Computed values

Compound	Space group	Theory	Formation energy from the elements [eV/atom]
KSbTeSe	P21/m, no. 11	vdW-DF-cx	-0.6